First-principles data

[r2SCAN meta-GGA] Al3CuSc2 (space group R-3m, rhombohedral): ρλ along the c-axis = 9.496 10⁻¹⁶ Ω m²